Computed values

NaRhS2 [R3m] | r²SCAN | ρ_calc 4.395 g/cm3 | average nearest-neighbor distance ⟨d_NN⟩ 2.517 Å | unit-cell edge length a 3.596 Å | lattice parameter c 19.24 Å | avg. NN distance at the Na site (16 neighbors) 3.344 Å
La2NOCl [P3m1] | SG4 | electron effective mass m* 0.67 m_0
Mn3FeB3 [Cmcm] | GGA-PBE | unit-cell edge length a 2.993 Å | lattice parameter b 7.810 Å | lattice parameter c 10.43 Å
YAB (YAl3B4O12) [R32] | HSE | unit-cell edge length a 9.275 Å | lattice parameter c 7.228 Å | ρ_calc 3.747 g/cm3 | average nearest-neighbor distance ⟨d_NN⟩ 1.492 Å | shortest B nearest-neighbour distance 1.365 Å | longest B–neighbour distance in the first coordination sphere 1.380 Å; vs experiment: a = 9.295, c = 7.243 Å (huntite type, single crystal, X-ray diffraction), density 3.72 g/cm³ (huntite type, single crystal)